Formula	Symmetry	Case	Method	Remark	Result
rhombohedral Sb	-	-	PBEsol+D3	doubtful	DOS within ~0.2 eV of E_F 0.081 states/eV per atom
SnCu₃	Pm3̄m	lattice fixed to that of Pt₃Sn	DFT (PBEsol)	-	DOS within ~0.2 eV of E_F 0.339 states/eV per atom; mean Fermi velocity ⟨v_F⟩ 10.12 10⁵ m/s
Zn₂CdSb₂	P3̄m1	-	WC	-	DOS within ~0.2 eV of E_F 0.262 states/eV per atom
CaCu5-type Cu₅La	-	-	DFT (PBEsol)	-	DOS within ~0.2 eV of E_F 0.661 states/eV per atom; unscreened plasma energy averaged over polarisation directions 4.939 eV; free-carrier plasma energy in the ab plane 3.988 eV; c-axis Drude plasma frequency 6.432 eV; mean ρ_0 × λ over crystal directions 10.53 10⁻¹⁶ Ω m²; ρ_0λ within the basal plane 14.47 10⁻¹⁶ Ω m²